Computed values

We ran optPBE-vdW on tetragonal U2Ta (I4/mmm) and found that its calculated Eg is 0.00 eV. We ran HSE06 on Y4FeRuCo2 (Pm) (+1.5% biaxial strain in the (010) plane) (remark: doubtful: the cell isn't fully relaxed) and found that its calculated Eg is 0.00 eV. We ran PBEsol on YMn3Ga9 (C2/m) (+1.5% uniaxial strain along [001]) and found that its calculated Eg is 0.00 eV. When monoclinic ordered HgSe0.5Te0.5 (Cm) is calculated with PBE0 (remark: doubtful: the k-mesh, or the interpolation on it, may be too coarse), the calculated Eg is 0.64 eV.